MACE-MPA-0 (machine-learned potential) predicts that CdZnGe2O6 [R3] has an incompressibility of 75 GPa.

PBE0 predicts that ZrSn$_{3}$O$_{8}$ [No. 121] (remark: doubtful: it includes the strain energy of another functional's geometry) has an excess enthalpy over a mechanical mixture of P42/nmc ZrO$_{2}$ and P42/nmc SnO$_{2}$ of -7.762 meV per atom.

r²SCAN predicts that Ga substituting for Al in RuPtAl2 [Fm-3m] (12.5% Ga) has a mean density of states in a window of roughly ±0.4 eV centred on E$_{F}$ of 0.315 states/eV per atom.

PET-OMAD-S (machine-learned potential) predicts that a neutral Pt vacancy (site 3 of 3) in Pt3PdSi2 [C222] (24-atom cell, from the pure elements) (remark: doubtful) has a formation energy E$_{f}$ of 1.93 eV.

LDA predicts that a nanosheet of ordered GeS$_{0.5}$Se$_{0.5}$ [No. 26] (number of layers: 1) has an E$_{vac}$ − E$_{CBM}$ of 3.53 eV.

PBEsol predicts that the (010) surface of IrPtSi2 [P21/m] (7.1 Å film) has a surface energy σ of 2.17 J/m².

PBE gives a nanosheet of Zr$_{3}$Se$_{2}$S$_{4}$ (remark: doubtful) a m$_{e}$* of 0.46 m0.

PET-OMAD-S (machine-learned potential) predicts that the (11-20) surface plane of Zr$_{4}$C$_{3}$N [No. 166] (8.3-Å-thick slab) has a surface energy σ of 3.35 J/m².

HSE06 predicts that the (100) surface plane of ordered AlAs$_{0.8}$Sb$_{0.2}$ [No. 119] (6.1-Å-thick slab) has an E$_{vac}$ − E$_{VBM}$ of 5.33 eV.

PW91 predicts that ScCuSi [P-62m] has a mean density of states in a window of roughly ±0.2 eV centred on E$_{F}$ of 0.194 states/eV per atom.

PBEsol gives the (001) surface plane of CdIn$_{2}$ [No. 12] (7.6-Å-thick slab) a mean distance to the closest neighbouring atom of 3.190 Å, a separation of the film's two opposite outermost atomic planes of 5.144 Å and a shortest interatomic distance of 3.190 Å.

PBEsol gives the (11-20) surface of InGa2As3 [P3m1] (8.2 Å film) a surface energy σ of 0.59 J/m².